First-principles data

According to HSE06@PBE, In<sub>2</sub>Al<sub>2</sub>PAs<sub>3</sub> [Pm] has a theoretical band gap E<sub>g</sub> of 1.6 eV.

At the revTPSS level, CrMoO<sub>6</sub> [Amm2] (remark: doubtful: it includes the strain energy of another functional's geometry) shows a ΔE<sub>f</sub> of -1.5 eV per atom.

At the PET-OMat-S (machine-learned potential) level, WSnS<sub>4</sub> [Cmmm] (remark: doubtful: it relaxed to a cell whose proportions differ from the given one's by over 8%) shows a cell volume per atom of 22 Å³/atom.

According to DFT-PBEsol, a 2D form of H<sub>4</sub>MgCdO<sub>4</sub> (+2% in-plane biaxial strain) has an electron band mass of 0.51 mₑ.

At the TPSS level, ZrTi<sub>6</sub>PtSi<sub>8</sub> [Pm] (pressurized to 7.5 GPa) shows a density of states within about 0.4 eV of the Fermi energy of 0.488 states/eV per atom.

At the DFT-PBE level, Fe5B2Sn [I4/mcm] shows a cell volume per atom of 12 Å³/atom.

According to DFT-PBE, Mn<sub>3</sub>Zn<sub>2</sub>In [P4/mmm] (at the lattice parameters of Mn<sub>3</sub>Zn<sub>2</sub>Al) has a total magnetic moment per atom of 1.4 μB/atom.

At the DFT-r2SCAN level, In<sub>6</sub>N<sub>5</sub>As [Cm] shows a calculated density of 6.631 g/cc, a mean nearest-neighbour distance of 2.204 Å, a unit-cell parameter a of 13.60 Å, a length of lattice vector b of 3.631 Å, a c of 8.757 Å and a lattice parameter β (conventional cell) of 105.0 deg.